Within rev-vdW-DF2, an ordered monolayer of the phosphonic acid C8H19O3P (R-PO(OH)2 → RPO3H* + ½ H2, R = octyl) on bare Cu(100) (3.94 molecules per nm², 1 per cell) (remark: this kind of calculation missed its lab check; such tilts were far too large) is found to have a tail-group tilt (from surface normal) of 49 °.

An O atom (bonded to 1 In, 1 Ga and 2 Zn at 1.85 to 2.28 Å) in amorphous In-Ga-Zn-O (In:Ga:Zn = 1:4:1) (defect-free, quenched sample 1) was studied in r2SCAN with semicore states (remark: such values missed their lab check; a learned potential made the glass), where its ¹⁷O QCC (C_Q) equals -3.12 MHz.

An O atom (bonded to 2 In and 1 Zn; 2.85 Å from the defect) at an O vacancy (charge 0; the missing O was bonded to 1 In and 2 Zn; nearest metals In at 2.0 Å, Zn at 2.2 Å, Zn at 2.6 Å, Ga at 3.1 Å and Ga at 3.3 Å) in InGaZnO4 (amorphous, low density, 4.75 g/cm³) was studied in r²SCAN (remark: not checked against measurements; a learned potential made the glass; includes a lasting rearrangement of the glass; with the core hole its sign may differ), where its initial-state O 1s binding energy relative to the average for oxygen in the defect-free film equals -0.73 eV and its initial-state chemical shift of the O 1s XPS binding energy from the same atom's defect-free value equals 0.04 eV.

BH2N(C(CH3)(NCH3))(CH3)* → Me-amd* + BH2* on the Rh(111) surface (Me-amd: N,N'-dimethylacetamidinate) was studied in r2SCAN+rVV10//rev-vdW-DF2 (remark: not checked against measurements; the slab's lower magnetic state isn't used), where its energy of reaction with all species adsorbed separately equals 0.41 eV.

Within r2SCAN ΔSCF on r2SCAN+rVV10 geometries, a surface Cu atom (bonded to O; 2.8 Å below the adsorbate-free surface's top heavy atom) beside the adsorbed product of the step HfCl4 → HfCl3* + Cl* on clean (111) surface of Cu2O (coverage 0.81 per nm²) (remark: its lab check passed, but had no case like this; another termination may be more stable; the surface is metastable, as it has a lower form; the product may have lower forms; less sure, as electrons probably drifted into a level that the hole pulls down; less sure for a transition metal in a compound) is found to have a Cu 2p3/2 BE shift from the substrate signal of 0.01 eV and a relaxation contribution to the Cu 2p3/2 chemical shift with respect to the substrate peak of 0.06 eV.

Within r2SCAN + SOC + Boltzmann transport with a constant mean free path, LuIr3B2 [P6/mmm] (r2SCAN structure) (remark: the same calculation in r2SCAN missed its lab check; the mean Hall coefficient's sign depends on the scattering that is assumed; so anisotropic that a polycrystal's value can lie far from the mean) is found to have an ordinary low-field Hall coefficient R_H for B ∥ a at 295 K (negative for electrons) of 1.62 ×10⁻¹⁰ m³/C, an ordinary Hall coefficient R_0 in the low-field limit (T = 295 K, H ∥ c, negative for electrons) of -2.86 ×10⁻¹⁰ m³/C and an ordinary Hall coefficient R_0 in the weak-field limit at 295 K, averaged over directions (negative for electron-like carriers) of 0.130 ×10⁻¹⁰ m³/C.

Within r2SCAN+rVV10, the etch step (*Si)(*SiH)2SiF + HF(g) + NH3(g) → (*Si)(*SiH)SiF2 + *SiH2 + NH3(g) (HF breaking the Si-Si chain bond, with NH3 as the proton's relay) on hydrogen-terminated silicon (110) with one Si-H bond per top-layer atom (1.25 nm² cell) (remark: this method missed its lab check on barriers) is found to have a forward barrier from the adsorbed state of 1.31 eV, an energy of the transition state with respect to the infinitely separated reactants of 0.32 eV and an activation energy of the reverse reaction starting from the adsorbed products of 1.10 eV.

Within r2SCAN+rVV10, a Si dangling bond backed by two C and one N near the nitrided SiO₂/4H-SiC(112̄0) interface (0.6 Å into the 4H-SiC from interface 1, total charge 0, reaction: Si• + HF → Si-F + H) (remark: one path at one site in one model; the products have a lower arrangement; not checked against measurements) is found to have a final-state energy relative to the isolated neutral dangling bond and gas-phase HF of -0.62 eV.

Interstitial Na in cubic BAs [F-43m] (in the lowest form on its migration path) was studied in PBEsol (remark: not checked against measurements), where its triply degenerate eigenvalue of the elastic dipole tensor (q = +1, E_F = E_v, > 0 for dilatation of the crystal) equals 14.8 eV.

the reaction 1/2 [IrCl3]2(g) + 3/2 SiH(CH3)3(g) → Ir(s) + 3/2 SiCl(CH3)3(g) + 3/2 HCl(g) was studied in ωB97M(2) with measured sublimation enthalpies (remark: the same calculation in ωB97M-V missed its lab check), where its change in enthalpy on reaction, ΔH, at 298 K equals -3.48 eV.

An O atom (bonded to 1 Ga and 2 Zn; 3.15 Å from the defect) at an O vacancy holding two H (charge +2; as one H on metal and a hydroxyl; the missing O was bonded to 3 Ga; nearest metals Ga at 1.8 Å, Ga at 1.9 Å, Ga at 2.2 Å, Ga at 3.4 Å and Ga at 3.7 Å) in amorphous Ga-Zn-O with Ga:Zn = 5:1 was studied in HSE06 on r2SCAN geometries (remark: such values missed their lab check; a learned potential made the glass), where its ¹⁷O QCC (C_Q) equals 4.98 MHz.

Within ωB97X-D3(BJ), the gas-phase ligand exchange Ru(C2H5)Cp(CO)2 + SiH2Cl2 → RuCpCl(CO)2 + SiH2ClCH2CH3 is found to have an entropy of activation at 298 K and 1 bar (singlet pathway, from separated reactants) of -177.5 J/(mol K) and a change in zero-point energy on going from the free reactants to the singlet transition state of 0.8 kJ mol⁻¹.

the reactant complex of the gas-phase reaction HfCpCl3 + Si(OSiH3)3 → HfCpCl2 + SiCl(OSiH3)3 (doublet; second reactant: a molecular model of an E′ centre, which is a threefold Si with an unpaired electron; surface modeled: silica) was studied in ωB97X-D3(BJ), where its Hf-Cl internuclear distance for the bond broken in going from reactants to products equals 2.40 Å, its Hf-Cl Mayer bond order (bond broken by the reaction) equals 0.91, its r_Si–Cl (bond formed during the reaction) equals 3.08 Å and its MBO(Si–Cl) for the bond formed during the reaction equals 0.11.

aqueous-phase Ge–H bond breaking by F⁻ attack on a GeH(GeH3)2–H cluster representing germanium (no further explicit waters, etchant at 1 mol/L, direct path with no adduct) was studied in PBE0-D3(BJ)/SMD//B3LYP-D4 (remark: this method missed its lab check; rough, as its top isn't a saddle; with so few waters the separated reactants lie too high, so the etchant seems too reactive; ωB97M-V's barriers for Ge and SiGe are far above those from measured etch rates), where its ΔG‡(25 °C, largest rise from reactants or any earlier minimum) equals 120.6 kJ mol⁻¹ and its log₁₀(k_TST/s⁻¹) per bond (25 °C, [etchant] = 1 M) equals -8.3.

WF6* + SiI3* → WF5* + SiFI3* on tetragonal WSi2(112) (Si termination) was studied in harmonic transition-state theory on r2SCAN+rVV10//rev-vdW-DF2 (remark: the same calculation in rev-vdW-DF2 missed its lab check on barriers; DFT didn't follow the whole path; further bonds break past the saddle), where its base-10 logarithm of the per-site forward rate constant in s⁻¹ at 200 °C and unit coverages equals -0.9, its base-10 logarithm of the per-site forward rate constant in s⁻¹ at 300 °C and unit coverages equals 1.4, its base-10 logarithm of the per-site forward rate constant in s⁻¹ at 400 °C and unit coverages equals 3.0 and its log10 of the reverse rate coefficient in s⁻¹ per surface site at 300 °C, for unit coverages of the reacting species equals 5.3.

Within r²SCAN, a hydroxyl's O at interstitial H (charge +1) in amorphous In-Ga-Zn-O (In:Ga:Zn = 5:1:6) (remark: such values missed their lab check; a learned potential made the glass; some sites include a lasting rearrangement of the glass) is found to have an unsigned ¹⁷O QCC (C_Q), avg. of 16 sites of 5.52 MHz, a smallest absolute ¹⁷O quadrupole coupling constant C_Q among 16 sites of 3.31 MHz, a largest absolute ¹⁷O NQCC (C_Q) of 16 oxygen sites of 7.04 MHz, a ¹⁷O C_Q magnitude std. dev. (1σ, 16 sites) of 1.21 MHz, an unsigned ¹⁷O QCC (C_Q), avg. of the 8 O(2 In, 1 Zn) sites of 5.38 MHz and an unsigned ¹⁷O QCC (C_Q), avg. of the 5 O(1 In, 2 Zn) sites of 5.22 MHz.

Within ωB97M-V//r2SCAN+rVV10, the reaction Hf* + F* + HCOOH(g) → Hf(HCOO)* + HF(g) at a top Hf atom (originally bonded to already come out onto the surface, 6.3 Å from its site, and has 6 F) on F-terminated m-HfO2(-111) (18.3 F nm⁻²) (in a rebuilt form of the surface, 1.31 nm² cell) (remark: not checked against measurements; the surface has many rebuilt forms, and lower ones may exist; the surface is metastable, as it has a lower form) is found to have a ligand uptake energy (negative = exothermic) of -0.11 eV.

the gas-phase reaction PtF4 → PtF3 + F was studied in CCSD(T)//PBE0-D3(BJ) (remark: not checked against measurements; the program warned about an electronic state; spin-orbit coupling is treated only roughly), where its Δ_rH(298 K) equals 244.5 kJ mol⁻¹.

an isolated neutral P–Ta atom pair (lowest electronic state found, relative to the separate atoms) was studied in scalar-relativistic ωB97M-V (remark: not checked against measurements), where its pair potential V(r) at r = 0.25 Å equals 10188.1 eV, its pair potential V(r) at r = 0.3 Å equals 6472.8 eV, its pair potential V(r) at r = 0.35 Å equals 4327.4 eV, its pair potential V(r) at r = 0.4 Å equals 3005.8 eV, its pair potential V(r) at r = 0.45 Å equals 2136.0 eV and its pair potential V(r) at r = 0.5 Å equals 1536.1 eV.

Within scalar-relativistic MP2, an isolated neutral Nb–Pt atom pair (lowest electronic state found, head-on collision, by centre-of-mass energy) (remark: not checked against measurements) is found to have a minimum interatomic separation R_min in a collision at 300 eV of 0.956 Å and a minimum interatomic separation R_min in a collision at 1000 eV of 0.724 Å.

An O atom (bonded to C and Sn; accepting an H bond from O; one of 4 alike) of intact adsorbed Sn(OMe)4 on (101) surface of α-cristobalite SiO2 with a single-silanol density of 4.9 nm⁻² (coverage 0.61 per nm²) was studied in r2SCAN+rVV10, where its bonded O–C distance equals 1.42 Å, its bonded O–Sn distance equals 2.00 Å, its H···A hydrogen-bond length (accepted from O) equals 1.89 Å and its height z (z = 0 at the top heavy atom of the adsorbate-free surface) equals 2.2 Å.

Within ωB97M-V/SMD//B3LYP-D4, the aqueous cleavage of the Si-N bond of SiH-NH at a corner of the cage Si4(NH)6, whose other corners bear H (a cluster model of silicon nitride) by OH⁻ (3 further explicit waters, etchant at 1 mol/L, associative path) (remark: this method missed its lab check) is found to have a Gibbs energy change ΔG for forming the prereaction complex from the separated reactants at 25 °C of 27.4 kJ mol⁻¹, a first transition-state free energy referenced to the reactants at infinite separation (silicon–oxygen bond formation, 25 °C) of 45.1 kJ mol⁻¹, a free energy of the adduct intermediate relative to the isolated reactants at 25 °C of 18.0 kJ mol⁻¹, a free energy of the second transition state (Si–N bond breaking and hydrogen transfer) with respect to the isolated reactants at 25 °C of 31.2 kJ mol⁻¹ and a Gibbs free energy change from the separated reactants to the product complex at 25 °C of -95.1 kJ mol⁻¹.

Within r2SCAN on r2SCAN+rVV10 geometries, a C atom (in C7H9Ru; bonded to 3 H and C) of the adsorbed product of the step Ru(EtCp)2 → Ru(EtCp)* + EtCp* on 0.25 ML O(hcp)/Ru(0001)-(2×2) (coverage 0.99 per nm²) (remark: the product may have lower forms) is found to have an atoms-in-molecules (AIM) charge on C in the ground state of 0.00 e, a QTAIM charge of C in the presence of the core hole, including the hole's charge of -1.13 e and a Bader electrons gained by the adsorbate upon core-hole creation (overestimates the charge transfer) of 0.63.

Within r²SCAN, LuNiB4 [Pbam] (r2SCAN structure, axes c < a < b) is found to have a resistivity–mean free path product for transport along a, constant-λ approximation of 19.2 ×10⁻¹⁶ Ω m², a (ρ₀λ)_b, constant mean free path of 32.0 ×10⁻¹⁶ Ω m², a ρλ along the c axis at constant λ of 10.6 ×10⁻¹⁶ Ω m² and a ρ_0λ from the directionally averaged conductivity in the constant-mean-free-path approximation of 16.9 ×10⁻¹⁶ Ω m².